Computed values

- Pb6 Pd1 Pt1 Sr2 (Amm2, #38), lattice parameters set to Sr2PdPtSn6 values: HSE calculated bandgap 0.00 eV
- C1 N1 Ti2 W2 (I-4m2, #119): HSE calculated bandgap 0.00 eV
- GaAl2P3 (Imm2): AM05 calculated bandgap 1.52 eV
- Cs2 Ir1 K1 O6 (Fm-3m, #225): rSCAN calculated bandgap 0.72 eV